First-principles data

CH3OH* → CH3* + OH* on Ir(111) precovered with 9.7 O atoms/nm², lateral cell area: 1.03 nm²
functional: rev-vdW-DF2
remark: this method missed its lab check on clean surfaces' barriers; the layer rearranges into a higher form than its reference, and a lower one may exist; the barrier may be too high, as the path starts above the reactants' lowest state; the search may have missed a lower arrangement of the layer
Ea from the adsorbed reactant: 2.30 eV
activation barrier for the back reaction starting from separately adsorbed products: 1.61 eV

the reaction HI* → H* + I* on Mo(110) precovered with 1.7 PhEt per nm², 1.75 nm² cell, PhEt: ethylbenzene
functional: optB88-vdW//rev-vdW-DF2
remark: the same calculation in rev-vdW-DF2 missed its lab check on clean surfaces' barriers; the search may have missed a lower arrangement of the layer; the saddle is mainly another motion than the bond's breaking
Ea from the adsorbed reactant: 0.03 eV
activation barrier for the back reaction starting from separately adsorbed products: 2.56 eV

reaction Ti(CH3CH(CH3)O)4* → Ti(CH3CH(CH3)O)3(CH3C(CH3)O)* + H* on Si/Ti-terminated C54-TiSi2(131) (axes a < b < c)
functional: rev-vdW-DF2
remark: this method missed its lab check
Ea from the adsorbed reactant: 1.24 eV
transition-state energy referenced to the vapor-phase reactant: -2.49 eV

Ru(chd)(CO)3* → Ru(cyclo[CH2CHCHCHCHCH])(CO)3* + H* on Ru(10-15) with 5.9 NH nm⁻² preadsorbed, 1.69 nm² cell, chd: 1,3-cyclohexadiene
functional: rev-vdW-DF2
remark: this method missed its lab check on clean surfaces' barriers; the layer rearranges into a higher form than its reference, and a lower one may exist; an adsorbed state may be short-lived; the search may have missed a lower arrangement of the layer; DFT didn't follow the whole path
Ea from the adsorbed reactant: 1.37 eV

C6H6* → cyclo[CCHCHCHCHCH]* + H* on the Rh(100) surface
functional: r2SCAN+rVV10//rev-vdW-DF2
remark: the same calculation in rev-vdW-DF2 missed its lab check
Ea from the adsorbed reactant: 1.39 eV
transition-state energy referenced to the vapor-phase reactant: -1.97 eV

reaction RuCl4* → RuCl3* + Cl* on Al-terminated RuAl(100) precovered with 5.6 Cl per nm², lateral cell area: 1.07 nm²
functional: r2SCAN+rVV10//rev-vdW-DF2
remark: the same calculation in rev-vdW-DF2 missed its lab check on clean surfaces' barriers; the barrier may be too high, as the path starts above the reactants' lowest state; the layer rearranges into a higher form than its reference, and a lower one may exist; the search may have missed a lower arrangement of the layer; may be bound too weakly, as this method favours another spin
Ea from the adsorbed reactant: 1.01 eV
transition-state energy referenced to the vapor-phase reactant: -4.17 eV
ETS(covered) − ETS(clean), both relative to the gas phase: 2.30 eV

dissociation of adsorbed Hf(NH3)F into adsorbed Hf(NH3) and F on the Hf/N-terminated HfN(100) surface
functional: RPBE//rev-vdW-DF2
Ea from the adsorbed reactant: 1.02 eV

the reaction (Cp)* → cyclo[CCHCHCHCH]* + H* on Al-terminated D023-ZrAl3(110)
functional: RPBE//rev-vdW-DF2
Ea from the adsorbed reactant: 1.41 eV